MgHgSe$_{2}$ (Pmn2$_{1}$) by r²SCAN+rVV10 and r²SCAN → elastic constant (C11) 77.1 GPa, elastic constant (C12) 32.3 GPa, elastic constant (C13) 47.1 GPa, elastic constant (C22) 74.8 GPa, elastic constant (C23) 44.7 GPa, elastic constant (C33) 61.5 GPa